Computed values

- GeSi7C2 [P1]: r2SCAN meta-GGA computed E_gap 0.00 eV
- KCu3Se2 [C2/m], Mg substituting for Cu (9-fold site), 1 in 18: r2SCAN meta-GGA a-axis length 15.26 Å, lattice constant b 3.969 Å, c 8.571 Å, average distance from the impurity site to the 9 nearest atoms 2.794 Å, relative change in volume per atom 1.834 %
- (110)-oriented MnPd3Ga2 surface [P4/mmm], 8.9 Å film: r2SCAN meta-GGA magnetization M 0.75 μB/atom
- PdGa3 [Cmcm]: PET-MAD-S 1.6 (machine-learned potential) G_VRH 21.05 GPa, Hill Young's modulus E_H 57.85 GPa, Poisson's ratio (Hill) 0.374, polycrystalline longitudinal sound velocity 3.624 km s⁻¹, S-wave velocity of the polycrystalline material 1.626 km s⁻¹, elastic-constant Debye temperature T_D 214.7 K
- Cd8Se7Te [Pm]: r2SCAN meta-GGA a-axis length 7.142 Å, lattice constant b 8.752 Å, c 7.577 Å
- Th2NAsO [P2/m]: TASK electron band mass 0.79 mₑ
- As3Se4 [R-3m], sheet, 1 layer: r²SCAN+rVV10 E_f 0.04 eV per atom
- Mg2AgAlS4 [I-42m], Fe at the Mg position (Fe_{Mg}), 1 in 16: r²SCAN+rVV10 total spin magnetic moment of the cell 4 Bohr magnetons, max. atomic spin moment m_s 3.415 Bohr magnetons
- (100)-oriented TiPd2Sn surface [I4/mmm], 8.5 Å film: r2SCAN meta-GGA mean distance to the closest neighbouring atom 2.706 Å, z_max − z_min of the slab's atomic positions 6.781 Å, shortest interatomic distance 2.660 Å
- CaYRhGa [Amm2]: PET-OMAD-S (machine-learned potential) lowest zone-center optical phonon frequency (negative if imaginary) 104.3 cm-1
- ZnPSeS2 [C2/m], sheet, 1 layer: HSE06+D3 cleavage energy E_cl 0.21 J m-2
- Ru3Co4Ag [P1]: DFT (PBEsol) mean density of states in a window of roughly ±0.4 eV centred on E_F 1.207 states/eV per atom, spin polarization ratio near the Fermi energy -18.58 %, max. atomic spin moment m_s 1.633 Bohr magnetons
- Y3IrPtAgIn3 [P3], neutral Ag-on-In antisite, 27-atom cell: DFT (PBEsol) mean density of states in a window of roughly ±0.4 eV centred on E_F 0.574 states/eV per atom
- (110)-oriented NaTaN2 surface [I-42d], 11.3 Å film: HSE06 hybrid DFT IP 4.36 eV
- HfTiGe2O8 [Pm], F substituting for O (site 7 of 8), 1 in 32: HSE06 hybrid DFT substitution energy E_sub -0.07 eV
- Mg15Mn [P-6m2], neutral Mg vacancy (V_{Mg}) (site 3 of 5), 48-atom cell, Mg-rich: BLYP (remark: doubtful: it includes the strain energy of another functional's geometry) formation enthalpy 0.42 eV